compound; symmetry; system; method; remark; ¹⁹⁷Au Fermi contact term a_iso [MHz]; gold-197 anisotropic hf parameter b (A∥ = a + 2b) [MHz]
diamond cubic Si; -; gold–indium defect pair (AuSi–InSi), charge +1, spin 1/2, about Cs symmetry, nucleus: Au with 3 Si at 2.40 to 2.43 Å and 1 In at 2.73 Å, part of the defect, 2.4 Å from the atom with the most spin; DD-PBE0 on HSE06 geometries; transition-metal guests' couplings missed their lab check; -25.6; 13.9
4H-SiC; P63mc; interstitial Au, 4H polytype, charge +2, spin 1/2, about Cs symmetry, nucleus: Au with 4 C at 2.04 to 2.38 Å and 1 Si at 2.31 Å, part of the defect, 2.1 Å from the atom with the most spin; r2SCAN on HSE06 geometries; "transition-metal guests' couplings missed their lab check; rough, as it's sensitive to the k-mesh; the orbital term is left out, and may be large"; -30.0; 21.0